1. niobium disilicide in P6222, dissolved Mg, Δμi ≤ 0 and vacancy E_f ≥ 0 as the only bounds on the rich limits, no limits from other compounds: optB86b-vdW on r2SCAN geometries (remark: the same calculation in r2SCAN missed its lab check) equilibrium activation energy for diffusion by the Si vacancy mechanism, relative to its most stable site (Nb-rich limit) 2.37 eV, activation energy for Si-vacancy-mediated diffusion at equilibrium under Si-rich conditions, referenced to the most stable site 3.38 eV
2. titanium monosilicide in Pnma, dissolved Rh, Δμi ≤ 0 and vacancy E_f ≥ 0 as the only bounds on the rich limits, no limits from other compounds: optB86b-vdW on r2SCAN geometries (remark: the same calculation in r2SCAN missed its lab check; this route is in doubt) equilibrium activation energy for diffusion by the Si vacancy mechanism, relative to its most stable site (Ti-rich limit) 3.09 eV, activation energy for Si-vacancy-mediated diffusion at equilibrium under Si-rich conditions, referenced to the most stable site 5.80 eV
3. ruthenium monosilicide in Pm-3m, dissolved Sb, Δμi ≤ 0 and vacancy E_f ≥ 0 as the only bounds on the rich limits, no limits from other compounds: optB86b-vdW on r2SCAN geometries (remark: the same calculation in r2SCAN missed its lab check) equilibrium activation energy for diffusion by the Si vacancy mechanism, relative to its most stable site (Ru-rich limit) 2.06 eV, activation energy for Si-vacancy-mediated diffusion at equilibrium under Si-rich conditions, referenced to the most stable site 2.66 eV
4. ZrSi2 in Cmcm, dissolved La, rich limits set by the pure elements or spontaneous vacancies, ignoring other compounds: optB86b-vdW on r2SCAN geometries (remark: the same calculation in r2SCAN missed its lab check) equilibrium activation energy for diffusion by the Si vacancy mechanism, relative to its most stable site (Zr-rich limit) 0.28 eV, activation energy for Si-vacancy-mediated diffusion at equilibrium under Si-rich conditions, referenced to the most stable site 4.30 eV